Calculated properties

Within r2SCAN, Ag7Al in Fm-3m is found to have a lattice constant a of 8.162 Å, a density of 9.553 g/cm³ and a mean distance to the nearest neighbour of 2.886 Å.
2H-SiC (+1.6% uniaxial strain along [1-100]) was studied in r2SCAN, where its lattice constant a equals 3.109 Å, its lattice constant c equals 5.042 Å, its density equals 3.185 g/cm³, its mean distance to the nearest neighbour equals 1.888 Å, its shortest distance from C to its first shell of neighbours equals 1.888 Å and its longest distance from C to its first shell of neighbours equals 1.900 Å. Experimentally, unstrained SiC (2H wurtzite, P63mc) has a density of 3.2 g/cm³ (single crystal, X-ray density, X-ray diffraction). Experimentally, unstrained SiC (2H, P63mc) has a = 3.076, c = 5.048 Å.